First-principles data

## ordered Ba$_{0.5}$Sr$_{0.5}$Cu$_2$O$_2$ (I-4m2, no. 119)
an optimally tuned hybrid (PBE-based) results
tuned amount of Fock exchange in the short range: 27.9 %
spread of the Wannier function used for tuning: 0.88 Å²

## CuScO2, doped with 10^20.2 cm⁻³ Mg, grown at 1100 °C with anion share 0.53 and copper share 1 and 10^−2 bar of hydrogen, annealed at 775 °C
HSE06 with PBEsol spin-orbit and vibrational shifts results
remark: hydrogen from H2 or its compound with the anion, whichever gives it the lower chemical potential
acceptor energy level: 0.256 eV

## Tl2MgS2 (P-3m1)
r2SCAN+rVV10 results
mean atomic volume: 24.7 Å³ per atom

## Sm$_2$Bi$_4$O$_9$ (P2/m, no. 10)
r²SCAN results
mass density: 8.10 g/cm3
energy relative to the most stable decomposition products: 13 meV per atom

## anhydrite (CaSO$_4$) (Cmcm, no. 63)
r²SCAN results
donor level depth E$_C$ − E$_D$ (hydrogenic model): 248.29 meV
effective Bohr radius of a hydrogenic donor: 4.8 Å
static dielectric constant for point-charge screening: 6.6

## (100)-oriented IrPS surface (P2$_1$/c, no. 14)
r²SCAN results
E$_{surf}$: 1.51 J m-2

## (10-12)-oriented SrPdAs surface (P6$_3$/mmc, no. 194)
r2SCAN+rVV10 results
electron work function: 3.87 eV

## Ge: germanium with 1 O, 2 P and 1 H added, and 2 Ge removed, in charge state +1, structure be936c
r²SCAN results
energy relative to the starting structure: 0.44 eV